compound	space group	method	result
ZnCl2	I-42d	r2SCAN+rVV10	quadrupole coupling size (Cl) 24.1 MHz; highest NQR line (Cl) 13.3 MHz
PSrV	P4/nmm	r2SCAN+rVV10	quadrupole coupling size (V) 0.815 MHz; highest NQR line (V) 0.175 MHz; field gradient Vzz (P) -0.16 ×10²¹ V/m²; field gradient's asymmetry (P) 0.00
Ga₂GePd₅	Pbam	r²SCAN	quadrupole coupling size (Ge) 37.8 MHz; highest NQR line (Ge) 6.26 MHz
GaN₂SV₄	P6̄m2	r²SCAN	quadrupole coupling size (N) 0.044 MHz; highest NQR line (N) 0.033 MHz; field gradient Vzz (S) 3.82 ×10²¹ V/m²; field gradient's asymmetry (S) 0.00; quadrupole coupling size (S) 6.41 MHz; highest NQR line (S) 3.21 MHz